Calculated properties

cubic WO3 in #221 (uniaxially strained by +1% along [001]) was studied in rev-vdW-DF2, where its calculated band gap equals 0.5 eV. Experimentally, unstrained WO3 (phase not stated) has a band gap of 2.6 eV (direct).
Within HSEsol, orthorhombic HfZrSi2O8 in #47 is found to have a calculated band gap of 3.4 eV.
Within r2SCAN meta-GGA, Ni2ReSn in Fm-3m (on the lattice of Ni2MnSn) is found to have a magnetic moment of 0.5 μB per atom.
Within DFT (PBEsol), cubic NiAl2 in #225 is found to have a density of states within about 0.2 eV of the Fermi level of 0.429 states/eV per atom, a mean Fermi velocity of 8.992 10⁵ m/s, a shear modulus (Hill average) of 55.33 GPa, a Young's modulus (Hill average) of 143.9 GPa, an elastic constant C11 of 197.9 GPa and an elastic constant C12 of 81.37 GPa.
Within DFT (PBE), rhombohedral Sn2NCl in #166 is found to have a formation energy of 0.0 eV per atom.
β-GaN was studied in HSE06+D3(BJ), where its calculated smallest direct gap equals 2.797 eV. Experimentally, GaN (F-43m) has a band gap of 3.23 eV (cubic, 300 K).
hexagonal TaWNi6 in #187 ((0001)-plane biaxial strain: -2.4%, cell clamped out of plane) was studied in LAK, where its density of states within about 0.2 eV of the Fermi level equals 0.444 states/eV per atom.
orthorhombic ZrTiSi2 in #59 was studied in DFT (PBE), where its volume equals 17 Å³ per atom.